Calculated properties

DFT-r2SCAN predicts that interstitial fluorine at the coincidence boundary between IrAl(110) and the O-terminated (0001) surface of α-quartz SiO2 (one solute per 1.27 nm² of interface, lattice-matched at 10:6 surface cells with a 0° twist, mismatch strain of 1.4% and -0.6% taken up by SiO2) (remark: not checked against measurements; an idealized interface, with no sites tried inside the SiO2; the partner has distorted; the host has moments that may be an artifact; the conductor would break within itself first; the fracture surfaces are metastable; the bare oxygen-rich face may have a lower form) has a free-surface segregation energy from an interstitial site in bulk IrAl (negative if bound) (solute on the IrAl fracture surface) of -7.27 eV.
RPBE on rescaled r²SCAN geometries predicts that Br in an interstitial position (Br_i) in titanium aluminide (TiAl) (space group P4/mmm) (in equilibrium with HBr and H2 at 1 bar each, compound phases excluded) (remark: not checked against measurements; run without spin, though r2SCAN would give the crystal moments) has a log10 of the solubility in Br atoms per host atom (100 °C) of -65.9, a log10 of the solubility in Br atoms per host atom (400 °C) of -39.0 and a log10 of the solubility in Br atoms per host atom (800 °C) of -26.4.
ωB97M-V//r²SCAN+rVV10 predicts that HBr adsorbed on GaN(0001) with 3/4 ML Cl (three Cl per four top Ga atoms) (molecularly adsorbed at 0.95 per nm²) (remark: not checked against measurements; the slab has an unscreened polarization field) has an adsorption energy (negative if bound) of -0.20 eV.
DFT-r2SCAN predicts that F in an interstitial position (F_i) in tungsten disilicide (WSi2) (space group I4/mmm) (lowest-energy site, F coordinated by 1 Si and 1 W) has a shortest F-Si distance of 1.57 Å, a shortest F-W distance of 1.98 Å and a distance of F from the nearest ideal Si site of 0.93 Å.
DFT-r2SCAN predicts that an O atom (neighbours Ga at 1.88 Å (which has 4 O), In at 2.27 Å (5 O), In at 2.28 Å (6 O), In at 2.30 Å (6 O)) in a-InGaO (In:Ga = 2:1) (undefected host, quenched structure no. 5) (remark: not checked against measurements; a learned potential made the glass) has an initial-state O 1s binding-energy shift (relative to its element's mean in the defect-free film) of 0.56 eV.
r²SCAN with a full core hole gives an O atom (of a hydroxyl; neighbours Zn at 2.05 Å (which has 4 O), Zn at 2.10 Å (5 O), In at 2.30 Å (6 O); H at 0.969 Å; 0.97 Å from the defect) at interstitial H (charge +1; as a hydroxyl; nearest metals Zn at 2.4 Å, Zn at 2.5 Å, Zn at 2.6 Å, Zn at 2.7 Å and In at 2.7 Å) in a-InZnO (In:Zn = 1:2) (broadening width 1 eV, energies corrected to reproduce the experimental peak in ZnO) (remark: such values missed their lab check; a learned potential made the glass) an onset of the O K-edge absorption (where the cross-section reaches 0.25 Mb) of 533.13 eV, a centroid of the O K-edge absorption (over 528 to 548 eV) of 539.34 eV, a peak energy of the O K-edge absorption (1st of 3 peaks) of 534.9 eV, a peak energy of the O K-edge absorption (2nd of 3 peaks) of 539.3 eV and a peak energy of the O K-edge absorption (3rd of 3 peaks) of 543.9 eV.
rev-vdW-DF2 predicts that an ordered monolayer of the carboxylic acid C13H10O2 (R-COOH → RCOO* + H*, R = biphenyl-4-yl, H* on a surface anion) on bare monoclinic HfO2(001) (2.53 molecules per nm², 2 per cell) (remark: not checked against measurements; the surface may rebuild to a lower form; includes a rearrangement of the surface) has a reaction energy per molecule (from the uncoated surface and the gas, negative if favourable) of -3.13 eV and a reaction energy per area (from the uncoated surface and the gas, negative if favourable) of -7.9 eV/nm².
r²SCAN+rVV10 predicts that one adsorbed Au atom on a (111)-oriented Pt substrate compressed by 3% along both in-plane directions (remark: this method missed its lab check on metal adatoms; the adatom is partly embedded, or the surface buckles under it; probably depends on the cell's size; the program warned about an electronic state) has an adsorption energy from the free atom (negative if bound) of -3.224 eV.
DFT-PBEsol predicts that the band of the symmetric Si-O stretch of OH bonded to Si (one mode per cell) at the reacting site before the step O-H* + (O)2Hf(NEtMe)2* → (O)3Hf(NEtMe)* + HNEtMe (earlier: Hf(NEtMe)4 binds at O-H and loses NEtMe as HNEtMe, then the grafted group loses NEtMe as HNEtMe to another O-H) on amorphous SiO2 with 4.1 OH per nm² (1.5 nm² cell) (remark: one small patch, and a learned potential made the glass) has a mean length of the stretching bonds of 1.631 Å.
DFT-r2SCAN gives tetragonal P42/nmc HfO2 with Sn substituting 6.25% of the cations (film constrained in plane to the (001) net of the polar phase, biaxially strained by -2%, own lowest-energy orientation, alloy modeled by one Hf30Sn2O64 SQS) (remark: the same calculation in r2SCAN+rVV10 missed its lab check; the tetragonal cell is distorted, and is tetragonal only on average) an energy relative to the polar Pca21 film of 58.9 meV per formula unit.
DFT-r2SCAN predicts that an O atom (bonded to 4 Zn; 3.84 Å from the defect) at an O vacancy with one H 2.4 Å away (charge -1; as H on metal; the missing O was bonded to 1 In and 3 Zn; the metals nearest to the vacant site are In at 1.7 Å, Zn at 1.8 Å, Zn at 2.0 Å, Zn at 2.3 Å and In at 3.3 Å) in amorphous In-Zn oxide (In:Zn = 1:3) (remark: such values missed their lab check; a learned potential made the glass; it may ionize in a larger cell; metals trap two of the electrons, and in HSE06 such forms are almost never as stable as charge +1) has a quadrupole coupling C_Q of ¹⁷O of 3.68 MHz and a field-gradient asymmetry η of 0.40.
r²SCAN+rVV10 gives the reaction CH3* + H* → CH4(g) (recombinative desorption) at two top atoms that face each other across a trough (Si-CH3 and Si-H) on otherwise H-covered Si(110) (1.25 nm² cell) a C-H distance at the transition state (a bond that the reaction forms) of 1.28 Å, a Si-C distance at the transition state (a bond that the reaction breaks) of 2.17 Å, a Si-H distance at the transition state (a bond that the reaction breaks) of 2.14 Å and a lower bound on the transition state's imaginary frequency of 1045 cm-1.